DFT results

Cd3MgZn2O6 (space group P31m, No. 157) (+1% uniaxial strain along [11-20], other dimensions held) was studied in r²SCAN, where its average nearest-neighbor distance equals 2.023 Å, its shortest O nearest-neighbour distance equals 1.944 Å and its longest O–neighbour distance in the first coordination sphere equals 2.207 Å.
Within PBE, Sr6N2BiAs (space group Fm-3m) (on the lattice of Sr6N2BiSb) is found to have an average nearest-neighbor distance of 2.835 Å and a mean distance between the arsenic site and the 12 closest atoms of 3.703 Å.
Within PBE, ZrO2 (zirconium dioxide) (space group P42/mnm, No. 136) (on the lattice of TiO2) is found to have an average nearest-neighbor distance of 1.968 Å and a mean distance between the zirconium site and the 6 closest atoms of 1.979 Å.
In5Ga3P3Sb5 (space group Pm, No. 6) (+2.4% biaxial strain in the (100) plane, other dimensions held) was studied in r²SCAN, where its average nearest-neighbor distance equals 2.616 Å, its shortest In nearest-neighbour distance equals 2.624 Å and its longest In–neighbour distance in the first coordination sphere equals 2.872 Å.
CdZnO2 (space group Cm, No. 8) (+2.25% shear strain between [010] and [100]) was studied in r²SCAN, where its average nearest-neighbor distance equals 2.042 Å, its shortest Cd nearest-neighbour distance equals 2.160 Å and its longest Cd–neighbour distance in the first coordination sphere equals 2.236 Å.
Within PBE, TaP (tantalum phosphide) (space group I41md, No. 109) (on the lattice of TaAs) is found to have an average nearest-neighbor distance of 2.617 Å and a mean distance between the phosphorus site and the 6 closest atoms of 2.631 Å.
Within PBEsol, LaScTa2O8 (space group Cm) (+2% uniaxial strain along [100], other dimensions held) is found to have an average nearest-neighbor distance of 1.986 Å, a shortest Ta nearest-neighbour distance of 1.837 Å and a longest Ta–neighbour distance in the first coordination sphere of 2.168 Å.
MoRe3S4Te4 (space group R3m, No. 160) (+3% biaxial strain in the (0001) plane, other dimensions held) was studied in PBE, where its average nearest-neighbor distance equals 2.528 Å, its shortest S nearest-neighbour distance equals 2.352 Å and its longest S–neighbour distance in the first coordination sphere equals 2.360 Å.
Within PBEsol, Sn5S2Te3 (space group Fmmm, No. 69) (on the lattice of Pb5S2Te3) is found to have an average nearest-neighbor distance of 2.960 Å and a mean distance between the tin site and the 6 closest atoms of 3.126 Å.
Ir2B3 (space group C2/m, No. 12) (+1.5% uniaxial strain along [001], other dimensions held) was studied in r²SCAN, where its average nearest-neighbor distance equals 2.012 Å, its shortest B nearest-neighbour distance equals 1.801 Å and its longest B–neighbour distance in the first coordination sphere equals 2.263 Å.
zinc-blende CdSe (space group F-43m) (+2% biaxial strain in the (001) plane, other dimensions held) was studied in PBEsol, where its average nearest-neighbor distance equals 2.672 Å, its shortest Se nearest-neighbour distance equals 2.672 Å and its longest Se–neighbour distance in the first coordination sphere equals 2.672 Å.
ReRu2Si (space group Fm-3m, No. 225) (on the lattice of CrRu2Si) was studied in PBEsol, where its average nearest-neighbor distance equals 2.538 Å and its mean distance between the rhenium site and the 8 closest atoms equals 2.538 Å.
Within PBE, Na2CO3 (sodium carbonate) (space group P63/mmc, No. 194) (+4.5% biaxial strain in the (0001) plane, other dimensions held) is found to have an average nearest-neighbor distance of 1.741 Å, a shortest C nearest-neighbour distance of 1.304 Å and a longest C–neighbour distance in the first coordination sphere of 1.304 Å.
TaNO (space group C2/m) (+1.6% uniaxial strain along [001], other dimensions held) was studied in PBEsol, where its average nearest-neighbor distance equals 1.954 Å, its shortest N nearest-neighbour distance equals 1.917 Å and its longest N–neighbour distance in the first coordination sphere equals 2.232 Å.
RbKCl2 (space group P4/mmm) (+1.5% uniaxial strain along [100], other dimensions held) was studied in PBE, where its average nearest-neighbor distance equals 3.277 Å, its shortest K nearest-neighbour distance equals 3.277 Å and its longest K–neighbour distance in the first coordination sphere equals 3.302 Å.
An atomically thin sheet of TiSnS2Se2 (+4.5% biaxial strain in its plane) was studied in PBE, where its average nearest-neighbor distance equals 2.587 Å, its z_max − z_min of the atomic positions equals 3.089 Å, its shortest Ti nearest-neighbour distance equals 2.483 Å and its longest Ti–neighbour distance in the first coordination sphere equals 2.682 Å.
Ti6CN5 (space group P2/m, No. 10) (+1.12% shear strain between [010] and [100]) was studied in PBEsol, where its average nearest-neighbor distance equals 2.098 Å, its shortest Ti nearest-neighbour distance equals 2.091 Å and its longest Ti–neighbour distance in the first coordination sphere equals 2.132 Å.
In4Sb3I3 (space group P2/m, No. 10) (-2.25% biaxial strain in the (001) plane, other dimensions held) was studied in PBEsol, where its average nearest-neighbor distance equals 2.905 Å, its shortest I nearest-neighbour distance equals 2.891 Å and its longest I–neighbour distance in the first coordination sphere equals 3.183 Å.
Within PBE, PbSi7C8 (space group P3m1, No. 156) (-3% uniaxial strain along [0001], other dimensions held) is found to have an average nearest-neighbor distance of 1.873 Å, a shortest Si nearest-neighbour distance of 1.804 Å and a longest Si–neighbour distance in the first coordination sphere of 1.923 Å.
Within r²SCAN, CsCl-type MgPd (+3% uniaxial strain along [001], other dimensions held) is found to have an average nearest-neighbor distance of 2.760 Å, a shortest Pd nearest-neighbour distance of 2.760 Å and a longest Pd–neighbour distance in the first coordination sphere of 2.760 Å.
YGaAl2N4 (space group P3m1, No. 156) (-3% uniaxial strain along [0001], other dimensions held) was studied in PBE, where its average nearest-neighbor distance equals 1.934 Å, its shortest Y nearest-neighbour distance equals 2.110 Å and its longest Y–neighbour distance in the first coordination sphere equals 2.305 Å.
Within PBE+D3(BJ), AlGaSe2Te (space group R3m, No. 160) (on the lattice of SbGaSe2Te) is found to have an average nearest-neighbor distance of 2.663 Å and a mean distance between the aluminum site and the 6 closest atoms of 2.743 Å.
HfRuCoNi (space group F-43m, No. 216) (on the lattice of TiRuCoNi) was studied in PBEsol, where its average nearest-neighbor distance equals 2.529 Å and its mean distance between the hafnium site and the 8 closest atoms equals 2.529 Å.
An atomically thin sheet of WMoSe4 (+0.5% biaxial strain in its plane) was studied in PBEsol, where its average nearest-neighbor distance equals 2.521 Å, its z_max − z_min of the atomic positions equals 3.326 Å, its shortest W nearest-neighbour distance equals 2.520 Å and its longest W–neighbour distance in the first coordination sphere equals 2.525 Å.
AuPdSn2 (space group P-3m1, No. 164) (on the lattice of AuInSn2) was studied in PBE, where its average nearest-neighbor distance equals 2.997 Å and its mean distance between the palladium site and the 8 closest atoms equals 2.997 Å.
Within PBE, PdAgAuIn (space group P3m1) (on the lattice of PdAgCuIn) is found to have an average nearest-neighbor distance of 2.738 Å and a mean distance between the gold site and the 12 closest atoms of 2.926 Å.
Within PBE, AgInCr2O8 (space group I-4, No. 82) (+1.6% biaxial strain in the (001) plane, other dimensions held) (remark: doubtful) is found to have an average nearest-neighbor distance of 1.800 Å, a shortest Ag nearest-neighbour distance of 2.476 Å and a longest Ag–neighbour distance in the first coordination sphere of 2.539 Å.
V4InC3 (space group P63/mmc) (+4.5% biaxial strain in the (0001) plane, other dimensions held) was studied in PBE, where its average nearest-neighbor distance equals 2.200 Å, its shortest V nearest-neighbour distance equals 2.033 Å and its longest V–neighbour distance in the first coordination sphere equals 2.177 Å.
Within PBE, Si5C3 (space group P-43m, No. 215) (+3% biaxial strain in the (001) plane, other dimensions held) is found to have an average nearest-neighbor distance of 2.039 Å, a shortest C nearest-neighbour distance of 2.011 Å and a longest C–neighbour distance in the first coordination sphere of 2.018 Å.
Within r²SCAN, BaPbPBr (space group Pmm2) (on the lattice of BaPbPI) is found to have an average nearest-neighbor distance of 2.919 Å and a mean distance between the bromine site and the 4 closest atoms of 3.485 Å.
MoSe2 (space group R3m) (on the lattice of MoS2) was studied in rVV10, where its average nearest-neighbor distance equals 2.525 Å and its mean distance between the selenium site and the 3 closest atoms equals 2.525 Å.
Cd2PdIn (space group F-43m, No. 216) (on the lattice of Mg2PdIn) was studied in r²SCAN, where its average nearest-neighbor distance equals 2.871 Å and its mean distance between the cadmium site and the 8 closest atoms equals 2.871 Å.